Computed values

We ran r²SCAN on interstitial H in α-Al2O3 in R-3c (charge +1, C1 symmetry, local vibrational mode: the highest of 3, mainly a stretch of O-H) (remark: rough, as the stretch pulls hard on its neighbours) and found that its harmonic vibrational wavenumber is 3131 cm^-1, its harmonic frequency with the defect's H replaced by D is 2280 cm^-1 and its harmonic wavenumber after ¹⁶O → ¹⁸O isotopic substitution of one oxygen atom 1.00 Å from the defect's hydrogen is 3121 cm^-1.
When the band of the antisymmetric deformation of CH3 bonded to Si (4 modes per cell) at the reacting site after the step N-H* + SiMe3(NMe2) → N-SiMe2(NMe2)* + CH4 on β-Si$_{3}$N$_{4}$(0001) surface terminated with 6.0 NH$_{2}$ and 6.0 NH per nm² (supercell cross-section 1.5 nm²) is calculated with PBEsol (remark: such values missed their lab check in r2SCAN+rVV10; the product may have lower forms), the intensity-weighted harmonic frequency ΣI_iω_i/ΣI_i is 1387 cm^-1.